Crystal, Space group, Case, Functional, Remark, Result
NbIr(100), "Pmma, orthorhombic", "NbIr-terminated, with NbIr beneath", r2SCAN meta-GGA, -, tensile surface stress averaged over directions 4.8 N/m
C₁₇H₁₀AgF₅N₄O₂, "P1̄, triclinic", "C-site vacancy (V_C), site 2i at 0.12 0.54 0.41, in equilibrium with the phases into which the crystal would decompose", r2SCAN+rVV10 with HSE06 band edges, -, formation energy with Fermi level at valence band top (charge 0) 0.79 eV; formation energy with Fermi level at valence band top (charge -1) 3.99 eV
Ca5Ga6O14, Cmc21, "Ca on Ga's site, site 8b at 0.24 0.1 0.27", r2SCAN with HSE06 band edges, further charges may be stable, zero phonon line (electron capture at charge 0) 3.36 eV; relaxation energy (electron capture at charge 0) 1.09 eV; mean phonon energy (electron capture at charge 0) 54 meV; lower bound on the Huang Rhys factor (electron capture at charge 0) 20.3; classical barrier to nonradiative capture (electron capture at charge 0) 1.17 eV; emission peak if radiative (electron capture at charge 0) 2.26 eV
BaZnPF, P4/nmm, "(101) surface, ending in Ba over ZnF", r2SCAN meta-GGA, -, surface energy 0.67 J/m²
Sr₂CoAuN(110), "P4/mmm, tetragonal", "terminated by half a plane of Sr, with CoAuN beneath", r2SCAN meta-GGA, -, surface energy 0.93 J/m²
baddeleyite-type HfO₂, -, Ti–Y defect pair (Ti_Hf–Y_Hf), PBE0, -, transition level above valence band (0/-1) 1.04 eV; transition level above valence band (-1/-2) 4.44 eV; transition level above valence band (-2/-3) 5.94 eV
Bi₂GeO₅, "Cmc2₁, orthorhombic", H in an interstitial position (Hᵢ), DD-RSH-CAM, -, transition level above valence band (+1/-1) 3.88 eV; transition level below conduction band (+1/-1) 1.01 eV
Y₅Ge₆(110), "Cmmm, orthorhombic", "Ge-terminated, with Y, Ge and Y beneath", r2SCAN meta-GGA, -, surface energy 1.01 J/m²
β-VO(SO₄), -, "(101) surface plane, O-terminated, with V beneath, from the bulk band edges", HSE06 hybrid DFT, -, ionization energy 8.99 eV
CuZn2InSe4, I-42m, Cu on Zn's site, r2SCAN with HSE06 band edges, -, unpaired electrons (charge 0) 1; unpaired electrons (charge -1) 0.00
GeSi₂S₆(111̄), "C2/c, monoclinic", "S-terminated, with S and SiS beneath", r2SCAN meta-GGA, -, calculated gap at face 2.06 eV
CuZn₂AlSe₄(101), "I4̄2m, tetragonal", "terminated by half a plane of Cu, with Se beneath", r2SCAN meta-GGA, -, tensile surface stress averaged over directions -0.1 N/m
Ca₂Al₂O₅, "Fmmm, orthorhombic", "Ca-on-Al antisite (Ca_Al), site 8g at 0.32 0 0", r2SCAN with HSE06 band edges, further charges may be stable, zero phonon line (electron capture at charge 0) 3.85 eV; relaxation energy (electron capture at charge 0) 1.51 eV; mean phonon energy (electron capture at charge 0) 66 meV; lower bound on the Huang Rhys factor (electron capture at charge 0) 22.7; classical barrier to nonradiative capture (electron capture at charge 0) 0.91 eV; emission peak if radiative (electron capture at charge 0) 2.34 eV
SrNi2Si2, Cmcm, "(001) surface, ending in Sr over Si", r2SCAN meta-GGA, -, work function 2.84 eV
C₇H₁₄N₂O₄, "P1̄, triclinic", "H-site vacancy (V_H), site 2i at -0.01 0.18 0.97", r2SCAN+rVV10 with HSE06 band edges, -, unpaired electrons (charge +1) 0.00; unpaired electrons (charge 0) 1; unpaired electrons (charge -1) 0.00
LaMg₂ZnP₃(101̄0), "P6₃/mmc, hexagonal", "terminated by Mg₂P (out of Mg₂ZnP₃), with ZnP₂ (out of Mg₂ZnP₃) and 2 La beneath", r2SCAN meta-GGA, -, surface energy 0.76 J/m²
beta-Si₃N₄, "P6₃/m, hexagonal", Mg–H defect pair (Mg_Si–Hᵢ), PBE0, -, binding energy (positive if they attract) (Mg_Si(-1) + H_i(+1) → Mg_Si–H_i(0)) 1.17 eV; binding energy (positive if they attract) (Mg_Si(-2) + H_i(+1) → Mg_Si–H_i(-1)) 1.88 eV; binding energy (positive if they attract) (Mg_Si(-2) + H_i(-1) → Mg_Si–H_i(-3)) -0.82 eV
CaWON₂(010), "Pmc2₁, orthorhombic", "O-terminated, with Ca beneath, from the bulk band edges", HSE06 hybrid DFT, -, ionization energy 5.57 eV
SrFeP2O7, P21/c, "(100) surface, ending in SrO over PO", r2SCAN+U, -, empty surface states below conduction bottom 0.21 eV; tensile surface stress averaged over directions 0.3 N/m
Al5C3N, P63mc, "Si on Al's site, site 2b at 1/3 2/3 0.08, in the growth that favours it most", r2SCAN with HSE06 band edges, further charges may be stable, formation energy with Fermi level at valence band top (charge +1) -1.32 eV
MgZnSe2, P-4m2, "(100) surface, ending in ZnSe over MgSe, from the bulk band edges", HSE06 hybrid DFT, -, ionization energy 6.80 eV
SnO2, P42/mnm, "Ag migration by the interstitial mechanism, rutile, charge +1", HSE06 hybrid DFT, -, migration barrier (along [0 0 1]) 0.12 eV
ordered CdSiAs₀.₅P₁.₅(001), "C2, monoclinic", "terminated by half a plane of As, with Cd beneath, from the bulk band edges", HSE06 hybrid DFT, -, electron affinity 3.22 eV
La2O2Te, I4/mmm, "O on Te's site, in the growth that favours it most", r2SCAN with HSE06 band edges, -, formation energy with Fermi level in mid gap 1.82 eV
MgInAlTe4, I-4, "Sn on In's site, in the growth that favours it most", r2SCAN+rVV10 with HSE06 band edges, -, formation energy with Fermi level at valence band top (charge +1) -0.47 eV; formation energy with Fermi level at valence band top (charge 0) 0.76 eV; formation energy with Fermi level at valence band top (charge -1) 2.26 eV
Ta₂Ni₃S₈, "Pbam, orthorhombic", S self-interstitial (Sᵢ), HSE06 hybrid DFT, -, transition level above valence band (+2/0) 0.39 eV; transition level below conduction band (+2/0) 0.70 eV
Y₂.₅Sc₂.₅Ge₃, "P6₃/mcm, hexagonal", configurationally random alloy, r2SCAN meta-GGA, -, volume 22.7 Å³ per atom
Sc₅TaC₄(001), "C2/m, monoclinic", "terminated by half a plane of Sc, with Sc and C beneath", r2SCAN meta-GGA, -, tensile surface stress averaged over directions -0.5 N/m
NaAg₂OsBr₈, "P2/m, monoclinic", -, HSE06 hybrid DFT, -, calculated layer band gap 0.35 eV
8H-ZnS, P63mc, "Fe on Zn's site, site 2b at 1/3 2/3 0.12, in the growth that favours it most", r2SCAN with HSE06 band edges, -, formation energy with Fermi level in mid gap 0.25 eV
Yb(OH)₂Cl, "Pnma, orthorhombic", -, HSE06 hybrid DFT, -, calculated layer band gap 4.04 eV
Nb₃SBr₄Cl₃, "P3m1, trigonal", -, r2SCAN+rVV10, -, energy above hull 0.0 meV/atom; cohesive energy 4.43 eV/atom; density 4.64 g/cm³